## B4 zinc(II) oxide, indium–vacancy defect pair (In_{Zn}–V_{Zn}), charge 0, spin 1/2, about C1 symmetry, nucleus: Zn with 4 O at 1.96 to 1.98 Å, 4.8 Å from the atom with the most spin
PBEsol on HSE06 geometries results
⁶⁷Zn quadrupolar coupling constant C_Q: -1.62 MHz
∫(ρ↑ − ρ↓) dV over the atom's Voronoi cell: 0.004 electrons

## indium gallium zinc oxide in P2/m, No. 10, fluorine in an interstitial position, Ga and Zn ordered in rows, charge +2, spin 3/2, about Cs symmetry, nucleus: Zn with 5 O at 1.95 to 2.24 Å, 4.98 Å from the atom with the most spin, mean of 2 alike
HSE06 results
⁶⁷Zn quadrupolar coupling constant C_Q: -7.37 MHz
η_EFG: 0.35
∫(ρ↑ − ρ↓) dV over the atom's Voronoi cell: 0.001 electrons
net s-electron spin within the atom's projector augmented-wave sphere: -0.006 electrons
PAW-sphere p spin population of the atom: -0.007 electrons
d-orbital spin population in the atom's PAW sphere: 0.015 electrons